First-principles data

pseudomorphic Co on Pt(110) | DFT-PBEsol (remark: the same calculation in r2SCAN+rVV10 missed its lab check on wetting) | energy per atom to add monolayer 1 from the unstrained bulk metal (negative if it wets) -0.02 eV | change in surface energy from the first monolayer, against the bulk metal -0.03 J/m² | binding energy per atom of the first monolayer against free atoms (positive if bound) 5.84 eV | energy per atom to bury the first monolayer under the substrate's top layer 0.11 eV
Al lattice-matched in-plane to an Mo(100) substrate | r²SCAN+rVV10 (remark: this method missed its lab check on wetting; the slab's magnetism may be an artefact) | energy per atom to add monolayer 1 from the unstrained bulk metal (negative if it wets) -1.80 eV | energy per atom to add monolayer 2 from the unstrained bulk metal 0.15 eV | energy per atom to add monolayer 3 from the unstrained bulk metal -0.23 eV | change in surface energy from the first monolayer, against the bulk metal -2.92 J/m² | binding energy per atom of the first monolayer against free atoms (positive if bound) 5.54 eV | energy per atom to bury the first monolayer under the substrate's top layer 1.88 eV
silver film strained to the in-plane lattice constant of monolayer WSe2 | r²SCAN+rVV10 (remark: this method missed its lab check on wetting) | energy per atom to add monolayer 1 from the unstrained bulk metal (negative if it wets) 1.18 eV | energy per atom to add monolayer 2 from the unstrained bulk metal 0.23 eV | energy per atom to add monolayer 3 from the unstrained bulk metal 0.07 eV | change in surface energy from the first monolayer, against the bulk metal 2.01 J/m² | binding energy per atom of the first monolayer against free atoms (positive if bound) 1.99 eV
pseudomorphic Al on Rh(111) | DFT-PBEsol (remark: the same calculation in r2SCAN+rVV10 missed its lab check on wetting) | energy per atom to add monolayer 1 from the unstrained bulk metal (negative if it wets) -1.02 eV | energy per atom to add monolayer 2 from the unstrained bulk metal -0.13 eV | energy per atom to add monolayer 3 from the unstrained bulk metal 0.14 eV | change in surface energy from the first monolayer, against the bulk metal -2.65 J/m² | binding energy per atom of the first monolayer against free atoms (positive if bound) 4.83 eV | energy per atom to bury the first monolayer under the substrate's top layer -0.67 eV
V lattice-matched in-plane to an Al(110) substrate | r²SCAN+rVV10 (remark: this method missed its lab check on wetting) | energy per atom to add monolayer 1 from the unstrained bulk metal (negative if it wets) 0.69 eV | energy per atom to add monolayer 2 from the unstrained bulk metal 0.25 eV | energy per atom to add monolayer 3 from the unstrained bulk metal -0.09 eV | change in surface energy from the first monolayer, against the bulk metal 0.98 J/m² | binding energy per atom of the first monolayer against free atoms (positive if bound) 4.22 eV | energy per atom to bury the first monolayer under the substrate's top layer -0.98 eV
V lattice-matched in-plane to an Pd(110) substrate | r²SCAN+rVV10 (remark: this method missed its lab check on wetting; the program warned about an electronic state; the slab's magnetism may be an artefact) | energy per atom to add monolayer 1 from the unstrained bulk metal (negative if it wets) -0.30 eV | change in surface energy from the first monolayer, against the bulk metal -0.44 J/m² | binding energy per atom of the first monolayer against free atoms (positive if bound) 5.21 eV
Ir lattice-matched in-plane to an Nb(100) substrate | RPBE (remark: the same calculation in r2SCAN+rVV10 missed its lab check on wetting) | energy per atom to add monolayer 1 from the unstrained bulk metal (negative if it wets) -1.09 eV | energy per atom to add monolayer 2 from the unstrained bulk metal 0.92 eV | energy per atom to add monolayer 3 from the unstrained bulk metal 0.41 eV | change in surface energy from the first monolayer, against the bulk metal -1.58 J/m² | binding energy per atom of the first monolayer against free atoms (positive if bound) 7.62 eV | energy per atom to bury the first monolayer under the substrate's top layer 0.38 eV
Pt lattice-matched in-plane to an Al(111) substrate | rev-vdW-DF2 (remark: the same calculation in r2SCAN+rVV10 missed its lab check on wetting) | energy per atom to add monolayer 1 from the unstrained bulk metal (negative if it wets) -0.80 eV | energy per atom to add monolayer 2 from the unstrained bulk metal 0.22 eV | energy per atom to add monolayer 3 from the unstrained bulk metal 0.17 eV | change in surface energy from the first monolayer, against the bulk metal -1.81 J/m² | energy per atom to bury the first monolayer under the substrate's top layer -0.57 eV